DFT results

- monoclinic Cd2K2SSeTe [Cm]: HSE06 (remark: doubtful: it includes the strain energy of another functional's geometry) ΔH_mix relative to K2Cd2STe2 (C2/m) and K2Cd2SSe2 (C2/m) 5.955 meV atom⁻¹